Computed values

At the scalar-relativistic r²SCAN level, an isolated neutral P–Xe atom pair (unrestricted formalism, lowest electronic state obtained) shows a ⟨S²⟩ at 2 Å of 0.76, a ⟨S²⟩ at 2.2 Å of 0.76, a ⟨S²⟩ at 2.4 Å of 0.76, a ⟨S²⟩ at 2.6 Å of 3.75, a ⟨S²⟩ at 2.8 Å of 3.75 and a ⟨S²⟩ at 3 Å of 3.75. According to scalar-relativistic r²SCAN, an isolated neutral Rh–Pt atom pair (unrestricted formalism, lowest electronic state obtained) has a ⟨S²⟩ at 1.5 Å of 3.77, a ⟨S²⟩ at 1.6 Å of 3.77, a ⟨S²⟩ at 1.8 Å of 3.77, a ⟨S²⟩ at 2 Å of 3.77 and a ⟨S²⟩ at 2.2 Å of 3.77. According to scalar-relativistic r²SCAN, an isolated neutral P–Ar atom pair (unrestricted formalism, lowest electronic state obtained) has a ⟨S²⟩ at 1.6 Å of 0.76, a ⟨S²⟩ at 1.8 Å of 0.76, a ⟨S²⟩ at 2 Å of 0.76, a ⟨S²⟩ at 2.2 Å of 0.76, a ⟨S²⟩ at 2.4 Å of 3.75 and a ⟨S²⟩ at 2.6 Å of 3.75. At the scalar-relativistic r²SCAN level, an isolated neutral Mo–Sn atom pair (unrestricted formalism, lowest electronic state obtained) shows a ⟨S²⟩ at 2.4 Å of 6.89. According to scalar-relativistic r²SCAN, an isolated neutral Sr–Pd atom pair (unrestricted formalism, lowest electronic state obtained) has a ⟨S²⟩ at 2.2 Å of 0.00. At the scalar-relativistic r²SCAN level, an isolated pair of neutral Zn and Cs atoms (lowest electronic state found, spin-unrestricted) shows a ⟨S²⟩ at 1.3 Å of 0.77, a ⟨S²⟩ at 1.4 Å of 0.77, a ⟨S²⟩ at 1.5 Å of 0.76, a ⟨S²⟩ at 1.6 Å of 0.76, a ⟨S²⟩ at 1.8 Å of 0.76 and a ⟨S²⟩ at 2 Å of 0.76. According to scalar-relativistic r²SCAN, an isolated neutral H–As atom pair (unrestricted formalism, lowest electronic state obtained) has a ⟨S²⟩ at 0.05 Å of 2.01, a ⟨S²⟩ at 0.07 Å of 2.01, a ⟨S²⟩ at 0.1 Å of 2.01, a ⟨S²⟩ at 0.125 Å of 2.01, a ⟨S²⟩ at 0.15 Å of 2.01 and a ⟨S²⟩ at 0.2 Å of 2.01. According to scalar-relativistic r²SCAN, an isolated neutral As–Zr atom pair (unrestricted formalism, lowest electronic state obtained) has a ⟨S²⟩ at 1.3 Å of 3.76, a ⟨S²⟩ at 1.4 Å of 3.76, a ⟨S²⟩ at 1.5 Å of 3.76, a ⟨S²⟩ at 1.6 Å of 3.76, a ⟨S²⟩ at 1.8 Å of 0.77 and a ⟨S²⟩ at 2 Å of 0.76. According to scalar-relativistic r²SCAN, an isolated neutral Mn–Kr atom pair (unrestricted formalism, lowest electronic state obtained) has a ⟨S²⟩ at 1.2 Å of 3.76, a ⟨S²⟩ at 1.3 Å of 3.76, a ⟨S²⟩ at 1.4 Å of 3.76, a ⟨S²⟩ at 1.5 Å of 3.77, a ⟨S²⟩ at 1.6 Å of 8.77 and a ⟨S²⟩ at 1.8 Å of 8.79. According to scalar-relativistic r²SCAN, an isolated neutral S–Kr atom pair (unrestricted formalism, lowest electronic state obtained) has a ⟨S²⟩ at 0.2 Å of 2.00, a ⟨S²⟩ at 0.25 Å of 2.00, a ⟨S²⟩ at 0.3 Å of 2.00, a ⟨S²⟩ at 0.35 Å of 2.00, a ⟨S²⟩ at 0.4 Å of 2.00 and a ⟨S²⟩ at 0.45 Å of 2.00. At the scalar-relativistic r²SCAN level, an isolated pair of neutral Ar and Mo atoms (lowest electronic state found, spin-unrestricted) shows a ⟨S²⟩ at 0.6 Å of 0.00, a ⟨S²⟩ at 0.7 Å of 0.00, a ⟨S²⟩ at 0.8 Å of 2.01, a ⟨S²⟩ at 0.9 Å of 2.01, a ⟨S²⟩ at 1 Å of 2.01 and a ⟨S²⟩ at 1.1 Å of 6.00. According to scalar-relativistic r²SCAN, an isolated pair of neutral Ca and Hg atoms (lowest electronic state found, spin-unrestricted) has a ⟨S²⟩ at 2.2 Å of 2.01, a ⟨S²⟩ at 2.4 Å of 2.01, a ⟨S²⟩ at 2.6 Å of 0.00, a ⟨S²⟩ at 2.8 Å of 0.00, a ⟨S²⟩ at 3 Å of 0.00 and a ⟨S²⟩ at 3.25 Å of 0.00. At the scalar-relativistic r²SCAN level, an isolated pair of neutral Fe and Sn atoms (lowest electronic state found, spin-unrestricted) shows a ⟨S²⟩ at 2.2 Å of 3.18. At the scalar-relativistic r²SCAN level, an isolated neutral Ne–Cl atom pair (unrestricted formalism, lowest electronic state obtained) shows a ⟨S²⟩ at 2.6 Å of 0.76 and a ⟨S²⟩ at 2.8 Å of 0.76. At the scalar-relativistic r²SCAN level, an isolated neutral Li–Mg atom pair (unrestricted formalism, lowest electronic state obtained) shows a ⟨S²⟩ at 1.2 Å of 0.81, a ⟨S²⟩ at 1.3 Å of 0.81, a ⟨S²⟩ at 1.4 Å of 0.81, a ⟨S²⟩ at 1.5 Å of 0.80, a ⟨S²⟩ at 1.6 Å of 0.80 and a ⟨S²⟩ at 1.8 Å of 0.79. At the scalar-relativistic r²SCAN level, an isolated neutral Na–V atom pair (unrestricted formalism, lowest electronic state obtained) shows a ⟨S²⟩ at 1.6 Å of 6.18, a ⟨S²⟩ at 1.8 Å of 6.18, a ⟨S²⟩ at 2 Å of 6.13, a ⟨S²⟩ at 2.2 Å of 6.14, a ⟨S²⟩ at 2.4 Å of 6.17 and a ⟨S²⟩ at 2.6 Å of 6.21. According to scalar-relativistic r²SCAN, an isolated neutral Be–Rh atom pair (unrestricted formalism, lowest electronic state obtained) has a ⟨S²⟩ at 0.125 Å of 0.76, a ⟨S²⟩ at 0.15 Å of 0.75, a ⟨S²⟩ at 0.2 Å of 0.75, a ⟨S²⟩ at 0.25 Å of 0.75, a ⟨S²⟩ at 0.3 Å of 0.75 and a ⟨S²⟩ at 0.35 Å of 0.75. According to scalar-relativistic r²SCAN, an isolated neutral O–Na atom pair (unrestricted formalism, lowest electronic state obtained) has a ⟨S²⟩ at 1.3 Å of 0.76, a ⟨S²⟩ at 1.4 Å of 0.76, a ⟨S²⟩ at 1.5 Å of 0.76 and a ⟨S²⟩ at 1.6 Å of 0.76. According to scalar-relativistic r²SCAN, an isolated neutral Si–Se atom pair (unrestricted formalism, lowest electronic state obtained) has a ⟨S²⟩ at 0.2 Å of 2.00, a ⟨S²⟩ at 0.25 Å of 6.00, a ⟨S²⟩ at 0.3 Å of 6.00, a ⟨S²⟩ at 0.35 Å of 2.01, a ⟨S²⟩ at 0.4 Å of 2.01 and a ⟨S²⟩ at 0.45 Å of 2.01. According to scalar-relativistic r²SCAN, an isolated neutral Ne–Br atom pair (unrestricted formalism, lowest electronic state obtained) has a ⟨S²⟩ at 1 Å of 0.75, a ⟨S²⟩ at 1.1 Å of 0.75, a ⟨S²⟩ at 1.2 Å of 0.75, a ⟨S²⟩ at 1.3 Å of 0.75, a ⟨S²⟩ at 1.4 Å of 0.75 and a ⟨S²⟩ at 1.5 Å of 0.75. According to scalar-relativistic r²SCAN, an isolated neutral Mg–Zr atom pair (unrestricted formalism, lowest electronic state obtained) has a ⟨S²⟩ at 0.5 Å of 2.02, a ⟨S²⟩ at 0.6 Å of 0.00, a ⟨S²⟩ at 0.7 Å of 0.00, a ⟨S²⟩ at 0.8 Å of 0.00, a ⟨S²⟩ at 0.9 Å of 0.00 and a ⟨S²⟩ at 1 Å of 6.15. According to scalar-relativistic r²SCAN, a free pair of neutral lanthanum atoms (unrestricted formalism, lowest electronic state obtained) has a ⟨S²⟩ at 0.8 Å of 2.03, a ⟨S²⟩ at 0.9 Å of 2.01, a ⟨S²⟩ at 1 Å of 2.01, a ⟨S²⟩ at 1.1 Å of 2.01, a ⟨S²⟩ at 1.2 Å of 0.00 and a ⟨S²⟩ at 1.3 Å of 2.73. At the scalar-relativistic r²SCAN level, an isolated neutral Mg–Hg atom pair (unrestricted formalism, lowest electronic state obtained) shows a ⟨S²⟩ at 2 Å of 0.00, a ⟨S²⟩ at 2.2 Å of 0.00, a ⟨S²⟩ at 2.4 Å of 0.00, a ⟨S²⟩ at 2.6 Å of 0.00, a ⟨S²⟩ at 2.8 Å of 0.00 and a ⟨S²⟩ at 3 Å of 0.00. At the scalar-relativistic r²SCAN level, an isolated pair of neutral Ni and Y atoms (lowest electronic state found, spin-unrestricted) shows a ⟨S²⟩ at 1.2 Å of 0.89, a ⟨S²⟩ at 1.3 Å of 0.95, a ⟨S²⟩ at 1.4 Å of 0.97, a ⟨S²⟩ at 1.5 Å of 0.76, a ⟨S²⟩ at 1.6 Å of 0.76 and a ⟨S²⟩ at 1.8 Å of 0.76. According to scalar-relativistic r²SCAN, an isolated neutral Tc–I atom pair (unrestricted formalism, lowest electronic state obtained) has a ⟨S²⟩ at 0.8 Å of 2.01, a ⟨S²⟩ at 0.9 Å of 2.01, a ⟨S²⟩ at 1 Å of 2.01, a ⟨S²⟩ at 1.1 Å of 2.01, a ⟨S²⟩ at 1.2 Å of 2.03 and a ⟨S²⟩ at 1.3 Å of 2.01. According to scalar-relativistic r²SCAN, an isolated neutral Ne–P atom pair (unrestricted formalism, lowest electronic state obtained) has a ⟨S²⟩ at 2.4 Å of 3.75, a ⟨S²⟩ at 2.6 Å of 3.75, a ⟨S²⟩ at 2.8 Å of 3.75 and a ⟨S²⟩ at 3 Å of 3.75. At the scalar-relativistic r²SCAN level, an isolated neutral Se–Ta atom pair (unrestricted formalism, lowest electronic state obtained) shows a ⟨S²⟩ at 0.8 Å of 0.75, a ⟨S²⟩ at 0.9 Å of 0.75, a ⟨S²⟩ at 1 Å of 0.75, a ⟨S²⟩ at 1.1 Å of 0.83, a ⟨S²⟩ at 1.2 Å of 3.77 and a ⟨S²⟩ at 1.3 Å of 3.77. According to scalar-relativistic r²SCAN, an isolated neutral Ge–Ag atom pair (unrestricted formalism, lowest electronic state obtained) has a ⟨S²⟩ at 0.7 Å of 0.76, a ⟨S²⟩ at 0.8 Å of 0.76, a ⟨S²⟩ at 0.9 Å of 0.76, a ⟨S²⟩ at 1 Å of 3.76, a ⟨S²⟩ at 1.1 Å of 3.76 and a ⟨S²⟩ at 1.2 Å of 3.76. According to scalar-relativistic r²SCAN, an isolated neutral Tc–Au atom pair (unrestricted formalism, lowest electronic state obtained) has a ⟨S²⟩ at 0.4 Å of 6.02, a ⟨S²⟩ at 0.45 Å of 6.00, a ⟨S²⟩ at 0.5 Å of 2.03, a ⟨S²⟩ at 0.6 Å of 2.06, a ⟨S²⟩ at 0.7 Å of 2.06 and a ⟨S²⟩ at 0.8 Å of 6.01. At the scalar-relativistic r²SCAN level, an isolated neutral Al–Ti atom pair (unrestricted formalism, lowest electronic state obtained) shows a ⟨S²⟩ at 0.15 Å of 3.75, a ⟨S²⟩ at 0.2 Å of 3.75, a ⟨S²⟩ at 0.25 Å of 3.75, a ⟨S²⟩ at 0.3 Å of 3.75, a ⟨S²⟩ at 0.35 Å of 0.75 and a ⟨S²⟩ at 0.4 Å of 0.76. According to scalar-relativistic r²SCAN, an isolated neutral Ca–V atom pair (unrestricted formalism, lowest electronic state obtained) has a ⟨S²⟩ at 1.1 Å of 3.76, a ⟨S²⟩ at 1.2 Å of 3.77, a ⟨S²⟩ at 1.3 Å of 3.78, a ⟨S²⟩ at 1.4 Å of 3.80, a ⟨S²⟩ at 1.5 Å of 8.77 and a ⟨S²⟩ at 1.6 Å of 8.79. At the scalar-relativistic r²SCAN level, an isolated neutral V–Sr atom pair (unrestricted formalism, lowest electronic state obtained) shows a ⟨S²⟩ at 0.25 Å of 0.76, a ⟨S²⟩ at 0.3 Å of 0.75, a ⟨S²⟩ at 0.35 Å of 3.76, a ⟨S²⟩ at 0.4 Å of 3.76, a ⟨S²⟩ at 0.45 Å of 3.76 and a ⟨S²⟩ at 0.5 Å of 3.76.